## monoclinic zirconia [P2₁/c, No. 14], substitutional carbon impurity at the oxygen site next to a substitutional carbon impurity at the oxygen site, charge 0, at a 4-fold site of O and a 3-fold site of O, C1 symmetry, atom: one of the defect's two C, with 1 C, 4 Zr and 1 O as neighbours
r2SCAN results
maximum eigenvalue of the atom's 3×3 on-site Hessian block (all other atoms frozen): 42.6 eV/Å²
intermediate principal value of the onsite force-constant tensor Φ_ii (all other atoms clamped): 23.6 eV/Å²
smallest eigenvalue of the on-site force-constant matrix with all other atoms held fixed: 9.59 eV/Å²

## an isolated pair of neutral Ne and Tc atoms, lowest electronic state found
scalar-relativistic r²SCAN results
E_HOMO at R = 0.2 Å: -4.52 eV
E_HOMO at R = 0.25 Å: -3.78 eV
E_HOMO at R = 0.3 Å: -3.66 eV
E_HOMO at R = 0.35 Å: -3.89 eV
E_HOMO at R = 0.4 Å: -4.19 eV
E_HOMO at R = 0.45 Å: -4.49 eV